Computed values

| Formula | Space group | System | Theory | Remark | Result |
|---|---|---|---|---|---|
| MgSnO3 | R3c | (11-26) surface | r²SCAN | may be polar | γ_surf 1.88 J/m2 |
| triclinic Bi₇Ta₃O₁₈ | P1 | - | derived from G₀W₀@HSE06 | - | band gap increase from HSE06 to G0W0 0.55 eV |